| Formula | Symmetry | Functional | Result |
|---|---|---|---|
| NbZnGaAl | I4̄m2 | r²SCAN | formation energy from the elements -0.31 eV per atom |
| Sc3SbS6 | C2/m | r²SCAN | atomic volume 22.8 A^3/atom |